Computed values

According to r²SCAN+U+rVV10, K₄Cu₃Br₁₀ (I4/mmm, no. 139) has an electrons per atom (filled shells, K 3p) of 6.0, a band centre from the Fermi level (filled shells, K 3p) of -12.56 eV, an electrons per atom (filled shells, Cu 3d) of 9.6, a band centre from the Fermi level (filled shells, Cu 3d) of -3.07 eV, an electrons per atom (filled shells, Br 4p) of 5.5 and a band centre from the Fermi level (filled shells, Br 4p) of -1.97 eV.
According to r²SCAN, NaReO2F2 (Cmcm) has an electrons per atom (filled shells, Re 5d) of 4.4, a band centre from the Fermi level (filled shells, Re 5d) of -5.52 eV, an electrons per atom (filled shells, O 2p) of 4.8, a band centre from the Fermi level (filled shells, O 2p) of -6.16 eV, an electrons per atom (filled shells, F 2p) of 5.7 and a band centre from the Fermi level (filled shells, F 2p) of -6.26 eV.
At the r²SCAN level, Pt₆GaSn (I-42m, no. 121) shows an electrons per atom (filled shells, Pt 5d) of 9.0, a band centre from the Fermi level (filled shells, Pt 5d) of -3.38 eV, an electrons per atom (filled shells, Ga 4s) of 1.3, a band centre from the Fermi level (filled shells, Ga 4s) of -6.65 eV, an electrons per atom (filled shells, Ga 4p) of 2.1 and a band centre from the Fermi level (filled shells, Ga 4p) of -4.79 eV.
According to r²SCAN+rVV10, C14H10O10 (P-1) has an electrons per atom (filled shells, C 2p) of 2.3, a band centre from the valence band top (filled shells, C 2p) of -5.79 eV, an electrons per atom (filled shells, H 1s) of 0.4, a band centre from the valence band top (filled shells, H 1s) of -7.75 eV, an electrons per atom (filled shells, O 2p) of 4.5 and a band centre from the valence band top (filled shells, O 2p) of -5.22 eV.
At the r²SCAN level, Ba₂Mg₄Sn₃Sb (P-4m2, no. 115) shows an electrons per atom (filled shells, Ba 5p) of 6.0, a band centre from the Fermi level (filled shells, Ba 5p) of -14.12 eV, an electrons per atom (filled shells, Sn 5s) of 1.7, a band centre from the Fermi level (filled shells, Sn 5s) of -7.22 eV, an electrons per atom (filled shells, Sn 5p) of 4.2 and a band centre from the Fermi level (filled shells, Sn 5p) of -1.87 eV.
According to r²SCAN, ThRu₂GeSi (I4mm, no. 107) has an electrons per atom (filled shells, Ge 4s) of 1.3, a band centre from the Fermi level (filled shells, Ge 4s) of -9.40 eV, an electrons per atom (filled shells, Ge 4p) of 2.7, a band centre from the Fermi level (filled shells, Ge 4p) of -3.57 eV, an electrons per atom (filled shells, Si 3p) of 2.6 and a band centre from the Fermi level (filled shells, Si 3p) of -3.67 eV.
According to r²SCAN+rVV10, Ba₂BeNpS₅ (Cmc2₁, no. 36) has an electrons per atom (filled shells, Ba 5p) of 6.0, a band centre from the valence band top (filled shells, Ba 5p) of -11.84 eV, an electrons per atom (filled shells, Np 6d) of 2.3, an electrons per atom (filled shells, Np 5f) of 3.9, a band centre from the valence band top (filled shells, Np 5f) of -0.61 eV and an electrons per atom (filled shells, S 3p) of 4.8.
According to r²SCAN+rVV10, HgBiSb (I4mm, no. 107) has an electrons per atom (filled shells, Hg 5d) of 10, a band centre from the Fermi level (filled shells, Hg 5d) of -6.96 eV, an electrons per atom (filled shells, Bi 6s) of 1.9, a band centre from the Fermi level (filled shells, Bi 6s) of -10.99 eV, an electrons per atom (filled shells, Bi 6p) of 3.1 and a band centre from the Fermi level (filled shells, Bi 6p) of -2.97 eV.
According to r²SCAN, BaZnGa (P-6m2, no. 187) has an electrons per atom (filled shells, Ba 5p) of 6.0, a band centre from the Fermi level (filled shells, Ba 5p) of -13.71 eV, an electrons per atom (filled shells, Zn 3d) of 10, a band centre from the Fermi level (filled shells, Zn 3d) of -7.18 eV, an electrons per atom (filled shells, Ga 4s) of 1.7 and a band centre from the Fermi level (filled shells, Ga 4s) of -5.79 eV.
At the r²SCAN level, Zr₂FeAg (P4/mmm, no. 123) shows an electrons per atom (filled shells, Zr 4d) of 3.1, a band centre from the Fermi level (filled shells, Zr 4d) of -2.02 eV, an electrons per atom (filled shells, Fe 3d) of 6.8, a band centre from the Fermi level (filled shells, Fe 3d) of -1.97 eV, an electrons per atom (filled shells, Ag 4d) of 9.7 and a band centre from the Fermi level (filled shells, Ag 4d) of -5.38 eV.
According to r²SCAN, Ag₃Al₅ (C2/m, no. 12) has an electrons per atom (filled shells, Ag 4d) of 9.7, a band centre from the Fermi level (filled shells, Ag 4d) of -5.88 eV, an electrons per atom (filled shells, Al 3p) of 2.3 and a band centre from the Fermi level (filled shells, Al 3p) of -4.29 eV.
At the r²SCAN+rVV10 level, NaSmTe₂ (R-3m, no. 166) shows an electrons per atom (filled shells, Sm 5d) of 1.9, an electrons per atom (filled shells, Te 5s) of 1.7, a band centre from the valence band top (filled shells, Te 5s) of -10.17 eV, an electrons per atom (filled shells, Te 5p) of 4.8 and a band centre from the valence band top (filled shells, Te 5p) of -1.73 eV.
According to r²SCAN+rVV10, Rb2MnSe3 (Cmcm) has an electrons per atom (filled shells, Rb 4p) of 6.0, a band centre from the Fermi level (filled shells, Rb 4p) of -11.04 eV, an electrons per atom (filled shells, Mn 3d) of 5.4, a band centre from the Fermi level (filled shells, Mn 3d) of -3.03 eV, an electrons per atom (filled shells, Se 4p) of 4.9 and a band centre from the Fermi level (filled shells, Se 4p) of -2.13 eV.
At the r²SCAN+rVV10 level, K2Sc2PaS6 (C2/m) shows an electrons per atom (filled shells, K 3p) of 6.0, a band centre from the valence band top (filled shells, K 3p) of -14.96 eV, an electrons per atom (filled shells, Sc 3d) of 1.6, an electrons per atom (filled shells, Pa 6d) of 2.5, an electrons per atom (filled shells, Pa 5f) of 1.8 and a band centre from the valence band top (filled shells, Pa 5f) of -1.44 eV.
According to r²SCAN, MgHfPdCu (F-43m, no. 216) has an electrons per atom (filled shells, Hf 5d) of 3.3, a band centre from the Fermi level (filled shells, Hf 5d) of -2.40 eV, an electrons per atom (filled shells, Pd 4d) of 9.3, a band centre from the Fermi level (filled shells, Pd 4d) of -3.80 eV, an electrons per atom (filled shells, Cu 3d) of 9.7 and a band centre from the Fermi level (filled shells, Cu 3d) of -3.34 eV.
According to r²SCAN+rVV10, C9H6N2O2S (P-1) has an electrons per atom (filled shells, C 2p) of 2.5, a band centre from the valence band top (filled shells, C 2p) of -5.14 eV, an electrons per atom (filled shells, H 1s) of 0.7, a band centre from the valence band top (filled shells, H 1s) of -6.17 eV, an electrons per atom (filled shells, O 2p) of 4.6 and a band centre from the valence band top (filled shells, O 2p) of -3.74 eV.
According to r²SCAN, Th₂(BO₄)(PO₄) (P2₁/c, no. 14) has an electrons per atom (filled shells, Th 6d) of 1.3, a band centre from the valence band top (filled shells, Th 6d) of -3.42 eV, an electrons per atom (filled shells, Th 5f) of 0.6, a band centre from the valence band top (filled shells, Th 5f) of -2.13 eV, an electrons per atom (filled shells, B 2p) of 0.9 and a band centre from the valence band top (filled shells, B 2p) of -4.52 eV.
At the r²SCAN level, Sr₃In(BO₃)₃ (R-3, no. 148) shows an electrons per atom (filled shells, O 2p) of 5.0 and a band centre from the valence band top (filled shells, O 2p) of -2.34 eV.
According to r²SCAN+rVV10, SrSnOTe (Pnma, no. 62) has an electrons per atom (filled shells, Te 5s) of 1.8, a band centre from the valence band top (filled shells, Te 5s) of -11.26 eV, an electrons per atom (filled shells, Te 5p) of 4.7 and a band centre from the valence band top (filled shells, Te 5p) of -2.55 eV.
According to r²SCAN, Zr₂RhB₆ (Pbam, no. 55) has an electrons per atom (filled shells, Zr 4d) of 2.9, a band centre from the Fermi level (filled shells, Zr 4d) of -4.00 eV, an electrons per atom (filled shells, Rh 4d) of 8.0, a band centre from the Fermi level (filled shells, Rh 4d) of -4.29 eV, an electrons per atom (filled shells, B 2p) of 2.5 and a band centre from the Fermi level (filled shells, B 2p) of -5.36 eV.
At the r²SCAN level, K₂Li₄UO₆ (P-3m1, no. 164) shows an electrons per atom (filled shells, O 2p) of 4.9 and a band centre from the valence band top (filled shells, O 2p) of -1.84 eV.
At the r²SCAN+rVV10 level, K2Na3SiP3 (Pnma) shows an electrons per atom (filled shells, K 3p) of 6.0, a band centre from the valence band top (filled shells, K 3p) of -14.33 eV, an electrons per atom (filled shells, Si 3p) of 2.6, an electrons per atom (filled shells, P 3p) of 4.4 and a band centre from the valence band top (filled shells, P 3p) of -1.47 eV.
At the r²SCAN+rVV10 level, CsNiPS₄ (I4/mcm, no. 140) shows an electrons per atom (filled shells, Cs 5p) of 6.0, a band centre from the valence band top (filled shells, Cs 5p) of -8.15 eV, an electrons per atom (filled shells, Ni 3d) of 8.8, a band centre from the valence band top (filled shells, Ni 3d) of -1.10 eV, an electrons per atom (filled shells, P 3p) of 2.8 and an electrons per atom (filled shells, S 3p) of 4.6.
At the r²SCAN+rVV10 level, chalcopyrite AgInSe2 (I-42d) shows an electrons per atom (filled shells, Ag 4d) of 9.8, a band centre from the valence band top (filled shells, Ag 4d) of -3.25 eV, an electrons per atom (filled shells, In 5s) of 1.0, a band centre from the valence band top (filled shells, In 5s) of -6.37 eV, an electrons per atom (filled shells, In 5p) of 1.6 and an electrons per atom (filled shells, Se 4p) of 4.7.
According to r²SCAN, LaY₈ (Fmm2, no. 42) has an electrons per atom (filled shells, La 5d) of 2.6, a band centre from the Fermi level (filled shells, La 5d) of -1.00 eV, an electrons per atom (filled shells, La 4f) of 0.1, a band centre from the Fermi level (filled shells, La 4f) of -0.59 eV, an electrons per atom (filled shells, Y 4d) of 2.0 and a band centre from the Fermi level (filled shells, Y 4d) of -0.92 eV.
At the r²SCAN+U level, NiInO₃ (Pnma, no. 62) shows an electrons per atom (filled shells, O 2p) of 4.9 and a band centre from the Fermi level (filled shells, O 2p) of -3.23 eV.
According to r²SCAN, Zr3NiCuAuAl3 (P-6) has an electrons per atom (filled shells, Au 5d) of 9.4, a band centre from the Fermi level (filled shells, Au 5d) of -5.77 eV, an electrons per atom (filled shells, Al 3p) of 2.5 and a band centre from the Fermi level (filled shells, Al 3p) of -3.09 eV.
At the r²SCAN+rVV10 level, C₁₀H₁₀O₄ (P2₁/c, no. 14) shows an electrons per atom (filled shells, C 2p) of 2.7, a band centre from the valence band top (filled shells, C 2p) of -4.43 eV, an electrons per atom (filled shells, H 1s) of 0.7, a band centre from the valence band top (filled shells, H 1s) of -4.76 eV, an electrons per atom (filled shells, O 2p) of 4.5 and a band centre from the valence band top (filled shells, O 2p) of -3.61 eV.
According to r²SCAN, Na3Eu(PO4)2 (C2/m) has an electrons per atom (filled shells, O 2p) of 5.0 and a band centre from the valence band top (filled shells, O 2p) of -2.52 eV.
At the r²SCAN level, Pd₆Si₂B (P-62m, no. 189) shows an electrons per atom (filled shells, Pd 4d) of 9.2, a band centre from the Fermi level (filled shells, Pd 4d) of -3.46 eV, an electrons per atom (filled shells, Si 3p) of 2.7, a band centre from the Fermi level (filled shells, Si 3p) of -4.46 eV, an electrons per atom (filled shells, B 2p) of 2.4 and a band centre from the Fermi level (filled shells, B 2p) of -4.43 eV.
According to r²SCAN+rVV10, C₆H₁₆N₂O₆P₂Pb (C2/c, no. 15) has an electrons per atom (filled shells, Pb 6p) of 1.0, a band centre from the valence band top (filled shells, Pb 6p) of -2.93 eV, an electrons per atom (filled shells, C 2p) of 3.1, a band centre from the valence band top (filled shells, C 2p) of -5.23 eV, an electrons per atom (filled shells, P 3p) of 1.3 and a band centre from the valence band top (filled shells, P 3p) of -5.75 eV.
According to r²SCAN, V3Mn4Co (P4/mmm) has an electrons per atom (filled shells, V 3d) of 3.9, a band centre from the Fermi level (filled shells, V 3d) of -1.94 eV, an electrons per atom (filled shells, Mn 3d) of 5.8, a band centre from the Fermi level (filled shells, Mn 3d) of -2.27 eV, an electrons per atom (filled shells, Co 3d) of 7.8 and a band centre from the Fermi level (filled shells, Co 3d) of -1.89 eV.